Simulation summary

With transition-state theory on HSE06-D3(BJ)//r²SCAN+rVV10, we obtain for the reaction O-H* + Ru(EtCp)(dmpd) → O-Ru(dmpd)* + EtCpH (Ru(EtCp)(dmpd) = (2,4-dimethylpentadienyl)(ethylcyclopentadienyl)ruthenium) on a-SiO2 (4.1 OH/nm²) (at a gas pressure of 10 Pa, in a 1.45 nm² simulation cell) (remark: r2SCAN+rVV10 missed its lab check on sticking probabilities; an approximate top, which may be no true saddle; one patch of a glass that a learned potential made; the saddle may be that of another motion; the slab has a lower form; with estimated vibrations) a log10 of the rate constant of the reaction from the adsorbed state in s⁻¹ (250 °C) of -3.0.
With transition-state theory on HSE06-D3(BJ)//r²SCAN+rVV10, we obtain for the reaction [C5H7O2]* + MoO2Cl2 → Cl* + [C5H7O2]MoO2Cl at a full inhibitor layer of acetylacetone (enol) (bound by Hacac + NH2* → C5H7O2* + NH3; 3.4 per nm²), less one molecule per cell, on a-Si3N4 surface bearing 4.3 NH2 groups and 4.3 NH groups per nm² (at a gas pressure of 10 Pa, in a 1.16 nm² simulation cell) (remark: not checked against measurements; its edge-sharing tetrahedra may be unusually reactive; one patch of a glass that a learned potential made; the slab has a lower form; with estimated vibrations) a log10 of the rate constant of the reaction from the adsorbed state in s⁻¹ (400 °C) of -7.6.
Calculations on the reaction O-H* + MoCl5 → O-MoCl4* + HCl at a full inhibitor layer of phenol (bound by phenol + OH* → C6H5O* + H2O; 3.6 per nm²), less one molecule per cell, on a-Al2O3 (7.2 OH/nm²) (at a gas pressure of 10 Pa, in a 1.11 nm² simulation cell) with transition-state theory on rev-vdW-DF2//r²SCAN+rVV10 (remark: not checked against measurements; one patch of a glass that a learned potential made; the slab has a lower form; with estimated vibrations) yield a log10 of the rate constant of the reaction from the adsorbed state in s⁻¹ (400 °C) of 6.3.
With transition-state theory on HSE06-D3(BJ)//r²SCAN+rVV10, we obtain for the reaction O-[C6H11]* + HfCl4 → O-HfCl3* + [C6H11]Cl at a full inhibitor layer of 3-hexyne (bound by hexyne + H* → C6H11*; 2.5 per nm²) on a-HfO2 (6.7 OH/nm²) (at a gas pressure of 10 Pa, in a 1.19 nm² simulation cell) (remark: not checked against measurements; from a constrained structure, not a true saddle; one patch of a glass that a learned potential made; with estimated vibrations) a log10 of the rate constant of the reaction from the adsorbed state in s⁻¹ (250 °C) of -9.7.